DFT results

Q: What does CCSD(T)//ωB97X-D3(BJ) give for the gas-phase dissociative ionization e⁻ + Cu(OMe) → Cu⁺ + OCH3 + 2 e⁻ (remark: not checked against measurements)?
A: The thermochemical threshold energy at 0 K is 10.40 eV.